Simulation summary

When HfMoO5 in C2/m (-2.4% uniaxial strain along [100]) is calculated with HSE06@PBE, the calculated Eg^dir is 3.761 eV.
When Bi2RuFeO6 in R3 is calculated with PET-OMat-S (machine-learned potential), the c44 is 36.97 GPa, the isotropic Poisson ratio (VRH) is 0.355, the longitudinal sound velocity vl (polycrystalline) is 4.185 km/s, the vt (polycrystal) is 1.983 km/s and the elastic-constant Debye temperature TD is 280.9 K.
We ran PBE+D3(BJ) on ZrTe2 in P-3m1 and found that its c13 is 16.03 GPa, its c33 is 62.68 GPa, its c44 is 24.68 GPa and its isotropic Poisson ratio (VRH) is 0.197.
We ran HSE06@PBE on a 2D sheet of WMo3O12 (+1% in-plane biaxial strain) and found that its calculated band-gap energy is 3.31 eV.